Computed values

HfAuSiP (P4/nmm) / PET-OMAD-S (machine-learned potential) / energy of formation: -0.52 eV/atom
magnesium manganese gallium arsenide (MgMn6Ga3As3) (P-6m2) / PBE / energy of formation: -0.18 eV/atom
ordered Mg0.75Zn0.25O (Cmmm) / r2SCAN (remark: doubtful: it includes the strain energy of another functional's geometry) / energy of formation: -2.67 eV/atom
ordered Ge0.5Si0.5O2 (Imm2) / LDA (remark: doubtful: it includes the strain energy of another functional's geometry) / energy of formation: -2.52 eV/atom
Hg2AsF (R3m) / LDA / energy of formation: -0.46 eV/atom
GaAl3O6 (R3) / r2SCAN / energy of formation: -3.00 eV/atom
Zn3Bi2S2Cl8 (C2/m) / PBE+D3(BJ) / energy of formation: -0.98 eV/atom
indium gallium aluminum antimonide (In2GaAlSb4) (R3m) / PET-OMat-S (machine-learned potential) / energy of formation: -0.11 eV/atom
WVSeTe3 (P3m1) / rev-vdW-DF2 / energy of formation: -0.28 eV/atom
PbSiP2 (P3m1) / LDA / energy of formation: 0.10 eV/atom
BiSb (P4/mmm), started as Pm / PET-OMat-S (machine-learned potential) / energy of formation: 0.08 eV/atom
CdCaAsCl (P-6m2) / SevenNet-0 (machine-learned potential) (remark: doubtful: it includes the strain energy of another functional's geometry) / energy of formation: -1.13 eV/atom